atomic F adsorbed on TiN(111), with a full layer of F in the places of the next N, coverage of 1.08 × 10¹⁴ cm⁻²
functional: vdW-DF2
remark: an idealized termination; a bond of the surface opens
shortest bond from adsorbate F to surface Ti: 2.06 Å

atomic F adsorbed on fluorinated anatase TiO2(101), with 5.2 terminal F and 5.2 bridging F per nm², coverage of 0.86 × 10¹⁴ cm⁻²
functional: r2SCAN+rVV10
shortest bond from adsorbate F to surface Ti: 2.02 Å

octafluorocyclobutane adsorbed on bare C54-TiSi2(001), coverage 0.64 × 10¹⁴ cm⁻², molecular state
functional: optB88-vdW
remark: the thin slab distorts; the surface is metastable, as it has a lower form; at best metastable, as a reacted form is lower in r2SCAN+rVV10
shortest bond from adsorbate F to surface Ti: 2.46 Å

hexafluorobutadiene adsorbed on bare Ti(0001), coverage 0.84 × 10¹⁴ cm⁻², molecular state
functional: rev-vdW-DF2
remark: the program warned about an electronic state; at best metastable, as a reacted form is lower in r2SCAN+rVV10
shortest bond from adsorbate F to surface Ti: 2.23 Å

atomic F adsorbed on bare tetragonal SrTiO3(001), TiO2-ended, coverage 0.83 per nm²
functional: r2SCAN+rVV10
remark: a self-trapped state could be lower; the gap nearly closes, so it's sensitive to the cell and method; the real surface's reconstruction is left out
shortest bond from adsorbate F to surface Ti: 1.77 Å

Si/Ti-terminated Ti5Si3(0001) with adsorbed SiF4
functional: rev-vdW-DF2
remark: the program warned about an electronic state
shortest bond from adsorbate F to surface Ti: 2.06 Å
shortest bond from adsorbate Si to surface Ti: 2.65 Å
longest F-Si bond length within the adsorbate: 1.79 Å